First-principles data

1. Hf5MnZn4 (space group P4/mmm): r²SCAN plasma frequency along the a axis 3.0 eV, ħω_p,c 1.3 eV
2. Ru3W (space group P-6m2): PBEsol + SOC plasma frequency ωp 6.8 eV, r.m.s. band velocity at the Fermi level 0.48 ×10⁶ m/s, spin-summed density of states at the Fermi energy 1.06 per eV per atom, λep 0.74, transport e-ph coupling strength (λtr) 0.74, median phonon energy weighted by α_tr²F(ω)/ω 20 meV
3. PbAgLi2 (space group F-43m): PBEsol + SOC plasma frequency ωp 5.7 eV, r.m.s. band velocity at the Fermi level 0.91 ×10⁶ m/s, spin-summed density of states at the Fermi energy 0.27 per eV per atom, λep 0.48, transport e-ph coupling strength (λtr) 0.46, median phonon energy weighted by α_tr²F(ω)/ω 7.2 meV
4. In2Pt (space group Fm-3m): PBEsol + SOC plasma frequency ωp 7.5 eV, r.m.s. band velocity at the Fermi level 1.09 ×10⁶ m/s, spin-summed density of states at the Fermi energy 0.39 per eV per atom, λep 0.33, transport e-ph coupling strength (λtr) 0.30, median phonon energy weighted by α_tr²F(ω)/ω 12 meV
5. NbHf2C3 (space group P-3m1): PBEsol + SOC plasma frequency ωp 4.7 eV, r.m.s. band velocity at the Fermi level 0.61 ×10⁶ m/s, logarithmic average phonon frequency ω_log 34 meV, ħω̄_2 48 meV, λ⟨ω²⟩ 1100 meV², phonon energy ħω where cumulative λ(ω) reaches λ/2 27 meV
6. Heusler Ni2ZrIn (space group Fm-3m): r²SCAN plasma frequency ωp 4.2 eV, r.m.s. band velocity at the Fermi level 0.36 ×10⁶ m/s, spin-summed density of states at the Fermi energy 0.79 per eV per atom, λep 0.66, transport e-ph coupling strength (λtr) 0.70, median phonon energy weighted by α_tr²F(ω)/ω 11 meV
7. Ni7Ca3B2 (space group R-3m): r²SCAN plasma frequency along the a axis 1.8 eV, ħω_p,c 2.9 eV
8. Ga3Ho (space group Pm-3m): r²SCAN plasma frequency ωp 7.3 eV, r.m.s. band velocity at the Fermi level 0.94 ×10⁶ m/s, spin-summed density of states at the Fermi energy 0.44 per eV per atom, λep 0.70, transport e-ph coupling strength (λtr) 0.71, median phonon energy weighted by α_tr²F(ω)/ω 12 meV
9. Pd3Ca2Ge (space group R-3m): r²SCAN plasma frequency ωp 4.2 eV, r.m.s. band velocity at the Fermi level 0.68 ×10⁶ m/s, logarithmic average phonon frequency ω_log 13 meV, ħω̄_2 16 meV, λ⟨ω²⟩ 48 meV², phonon energy ħω where cumulative λ(ω) reaches λ/2 14 meV
10. TaTiC2 (space group R-3m): PBEsol + SOC plasma frequency along the a axis 6.2 eV, ħω_p,c 6.3 eV
11. W2N (space group P6_3/mmc): PBEsol + SOC plasma frequency ωp 4.8 eV, r.m.s. band velocity at the Fermi level 0.45 ×10⁶ m/s, spin-summed density of states at the Fermi energy 0.53 per eV per atom, λep 0.48, transport e-ph coupling strength (λtr) 0.51, median phonon energy weighted by α_tr²F(ω)/ω 21 meV
12. Zr3HfN (space group Pm-3m): PBEsol + SOC plasma frequency ωp 4.4 eV, r.m.s. band velocity at the Fermi level 0.40 ×10⁶ m/s, spin-summed density of states at the Fermi energy 0.85 per eV per atom, λep 0.49, transport e-ph coupling strength (λtr) 0.48, median phonon energy weighted by α_tr²F(ω)/ω 16 meV
13. HfGe2 (space group Cmcm): r²SCAN plasma frequency along the a axis 4.4 eV, ωp (E ∥ b) 2.5 eV, ħω_p,c 4.5 eV
14. Ir2P (space group Fm-3m): PBEsol + SOC plasma frequency ωp 7.2 eV, r.m.s. band velocity at the Fermi level 0.86 ×10⁶ m/s, spin-summed density of states at the Fermi energy 0.38 per eV per atom, λep 0.29, transport e-ph coupling strength (λtr) 0.30, median phonon energy weighted by α_tr²F(ω)/ω 16 meV
15. FeGe2 (space group I4/mcm): PBEsol ħω_p for each spin channel 1.8 eV, density of states at the Fermi level per spin 0.15 per eV per atom, λep in each spin channel 0.34, λtr (each spin) 0.29
16. D022 Pd3Nb (space group I4/mmm): r²SCAN plasma frequency along the a axis 4.9 eV, ħω_p,c 3.6 eV
17. NaCl-type ErP: r²SCAN plasma frequency ωp 2.0 eV, r.m.s. band velocity at the Fermi level 0.66 ×10⁶ m/s, spin-summed density of states at the Fermi energy 0.08 per eV per atom, λep 0.10, transport e-ph coupling strength (λtr) 0.11, median phonon energy weighted by α_tr²F(ω)/ω 31 meV
18. Mg4IrCu (space group I422): PBEsol + SOC plasma frequency ωp 2.5 eV, r.m.s. band velocity at the Fermi level 0.46 ×10⁶ m/s, spin-summed density of states at the Fermi energy 0.20 per eV per atom, λep 0.12, transport e-ph coupling strength (λtr) 0.12, median phonon energy weighted by α_tr²F(ω)/ω 16 meV
19. Y3Ni2Ga7 (space group Cmmm): r²SCAN plasma frequency along the a axis 4.9 eV, ωp (E ∥ b) 2.6 eV, ħω_p,c 4.9 eV
20. In7Mg (space group Fm-3m): r²SCAN plasma frequency ωp 8.4 eV, r.m.s. band velocity at the Fermi level 1.34 ×10⁶ m/s, logarithmic average phonon frequency ω_log 6.4 meV, ħω̄_2 8.5 meV, λ⟨ω²⟩ 62 meV², phonon energy ħω where cumulative λ(ω) reaches λ/2 6.2 meV
21. BaRhPdSn2 (space group P4/nmm): PBEsol + SOC plasma frequency along the a axis 4.2 eV, ħω_p,c 2.9 eV
22. Ni4HoB (space group P6/mmm): r²SCAN plasma frequency ωp 3.7 eV, r.m.s. band velocity at the Fermi level 0.42 ×10⁶ m/s, logarithmic average phonon frequency ω_log 18 meV, ħω̄_2 26 meV, λ⟨ω²⟩ 160 meV², phonon energy ħω where cumulative λ(ω) reaches λ/2 17 meV
23. D022-Ga3Ti: r²SCAN plasma frequency ωp 4.8 eV, r.m.s. band velocity at the Fermi level 0.65 ×10⁶ m/s, logarithmic average phonon frequency ω_log 19 meV, ħω̄_2 22 meV, λ⟨ω²⟩ 110 meV², phonon energy ħω where cumulative λ(ω) reaches λ/2 19 meV
24. super-Cmcm InSb: PBEsol + SOC plasma frequency ωp 5.8 eV, r.m.s. band velocity at the Fermi level 1.00 ×10⁶ m/s, spin-summed density of states at the Fermi energy 0.35 per eV per atom, λep 0.61, transport e-ph coupling strength (λtr) 0.62, median phonon energy weighted by α_tr²F(ω)/ω 7.8 meV
25. AgYSb2 (space group P4/nmm): r²SCAN plasma frequency along the a axis 5.5 eV, ħω_p,c 2.0 eV
26. AlCu6Ge (space group Pmm2): r²SCAN plasma frequency ωp 7.3 eV, r.m.s. band velocity at the Fermi level 0.95 ×10⁶ m/s, logarithmic average phonon frequency ω_log 16 meV, ħω̄_2 20 meV, λ⟨ω²⟩ 110 meV², phonon energy ħω where cumulative λ(ω) reaches λ/2 16 meV
27. V5RhSi2 (space group P-4m2): r²SCAN plasma frequency along the a axis 3.9 eV, ħω_p,c 3.9 eV
28. L21 SnPd2Tb: r²SCAN plasma frequency ωp 4.4 eV, r.m.s. band velocity at the Fermi level 0.55 ×10⁶ m/s, spin-summed density of states at the Fermi energy 0.48 per eV per atom, λep 2.08, transport e-ph coupling strength (λtr) 2.26, median phonon energy weighted by α_tr²F(ω)/ω 3.0 meV
29. Ti4GeN3 (space group P6_3/mmc): r²SCAN plasma frequency ωp 4.3 eV, r.m.s. band velocity at the Fermi level 0.43 ×10⁶ m/s, logarithmic average phonon frequency ω_log 32 meV, ħω̄_2 41 meV, λ⟨ω²⟩ 920 meV², phonon energy ħω where cumulative λ(ω) reaches λ/2 30 meV
30. TlMg2 (space group P-62m): r²SCAN plasma frequency along the a axis 4.1 eV, ħω_p,c 7.0 eV
31. Ir3YB2 (space group P6/mmm): r²SCAN plasma frequency ωp 4.4 eV, r.m.s. band velocity at the Fermi level 0.57 ×10⁶ m/s, logarithmic average phonon frequency ω_log 9.7 meV, ħω̄_2 21 meV, λ⟨ω²⟩ 420 meV², phonon energy ħω where cumulative λ(ω) reaches λ/2 7.5 meV
32. TaMoN (space group P4/nmm): PBEsol + SOC plasma frequency ωp 5.5 eV, r.m.s. band velocity at the Fermi level 0.80 ×10⁶ m/s, spin-summed density of states at the Fermi energy 0.22 per eV per atom, λep 0.38, transport e-ph coupling strength (λtr) 0.54, median phonon energy weighted by α_tr²F(ω)/ω 18 meV